C6H17Cl3GeO2P2 (P-1) by r2SCAN+rVV10 => m*_DOS (electrons) 6.0 m₀, effective DOS Nc (T = 300 K) 3.7e+20 cm^-3, gap to the next-higher conduction band 0.25 eV, hole mass 48 m₀, density of states effective mass of holes 13 m₀, hole effective density of states (Nv) at room temperature 1.2e+21 cm^-3
YMg₉Au₃ (C2/m, #12) by r²SCAN => 400–700 nm absorption cross section per volume of a sphere in water in the small-particle limit 16 μm²/μm³, 700–1350 nm absorption cross section per volume of a sphere in water in the small-particle limit 4.2 μm²/μm³
Y₂AgSn (Amm2, #38) by r²SCAN => N_4d(EF) of Y in states/(eV·Y atom) 0.74, N_4d(EF) of Ag in states/(eV·Ag atom) 0.052, N_5s(EF) of Sn in states/(eV·Sn atom) 0.007, N_5p(EF) of Sn in states/(eV·Sn atom) 0.11
MnAl₅ (P6₃22, #182) by r²SCAN => formation enthalpy -0.1 eV/atom